Simulation summary

compound  symmetry  case  functional  integrated spin magnetization in the atom's Voronoi volume [electrons]
4H-silicon carbide  P6₃mc  Si_C–Ti_Si center, 4H polytype, charge -1, spin 1/2, on the quasi-cubic site of C and the quasi-cubic site of Si, about Cs symmetry, nucleus: Si with 4 C at 1.83 to 1.95 Å and 1 Ti at 2.64 Å, 2.64 Å from the atom with the most spin, mean of 2 alike  DD-PBE0 on HSE06 geometries  0.034